Computed values

According to PBEsol, selenium substituting for oxygen (site 2 of 2) in monoclinic gold(III) phosphate (C2/c) (Se doping level: 12.5%) has a lattice constant a of 7.333 Å, a lattice constant b of 7.165 Å, a mean distance from the doped site to its nearest neighbour of 2.190 Å and a change in volume per atom of 13.36 %. According to r2SCAN, Se substituting for N (site 6 of 6) in HfZr4TiN6 (P4mm) (1 in 24) has a lattice constant a of 3.239 Å, a lattice constant c of 13.70 Å, a mean distance from the doped site to its 6 nearest neighbours of 2.496 Å and a change in volume per atom of 3.002 %. At the r2SCAN+D3(BJ) level, trigonal BiSb$_5$Se$_2$Te$_7$ (P3m1) shows a lattice constant a of 4.242 Å and a lattice constant c of 30.56 Å. According to r2SCAN+D3(BJ), bismuth substituting for hafnium (next to 6 Se) in trigonal Hf$_2$SnSe$_4$Te$_2$ (P3m1) (1 out of 8) has a lattice constant a of 3.885 Å, a lattice constant c of 19.07 Å, a mean distance from the doped site to its 6 nearest neighbours of 2.850 Å and a change in volume per atom of 0.324 %. At the HSE06 level, monoclinic ScNaV$_2$O$_7$ (C2) shows a lattice constant a of 7.261 Å, a lattice constant b of 8.719 Å, a lattice constant c of 4.876 Å, a density of 3.115 g/cm³, a mean distance to the nearest neighbour of 1.786 Å and a β of the conventional cell of 103.3 °. At the r2SCAN level, Si substituting for As in TaAs (I41md) (1 in 18) shows a lattice constant a of 3.441 Å, a lattice constant c of 11.70 Å, a mean distance from the doped site to its 6 nearest neighbours of 2.593 Å and a change in volume per atom of -0.259 %. At the PBEsol level, As substituting for P (6-fold site) in TiCr6P4 (P-6m2) (8.33% As) (remark: doubtful) shows a lattice constant a of 7.025 Å, a lattice constant c of 3.083 Å, a mean distance from the doped site to its 6 nearest neighbours of 2.420 Å and a change in volume per atom of 1.619 %. At the r2SCAN level, orthorhombic Ba$_2$Rh$_5$Ge$_4$ (Fmmm) shows a lattice constant a of 5.880 Å, a lattice constant b of 10.51 Å and a lattice constant c of 14.14 Å. According to r2SCAN, monoclinic Sc$_5$S$_7$ (C2/m) has a lattice constant a of 12.06 Å, a lattice constant b of 3.579 Å and a lattice constant c of 11.07 Å. According to r2SCAN, rhombohedral BaMoF$_6$ (R$\bar{3}$) has a lattice constant a of 6.468 Å, a lattice constant c of 15.57 Å, a density of 3.066 g/cm³, a mean distance to the nearest neighbour of 2.038 Å and a shortest distance between two atoms of 1.959 Å. At the PBEsol level, H substituting for F (site 3 of 3) in UOF4 (R3m) (1 in 24) shows a lattice constant a of 13.17 Å, a lattice constant c of 5.760 Å, a mean distance from the doped site to its 2 nearest neighbours of 2.194 Å and a change in volume per atom of -1.480 %. At the r2SCAN level, Ag substituting for Fe (site 1 of 4) in Fe4Co7Pt3 (P4mm) (25% Ag) (remark: doubtful) shows a lattice constant a of 2.767 Å, a lattice constant c of 23.16 Å and a change in volume per atom of 3.736 %.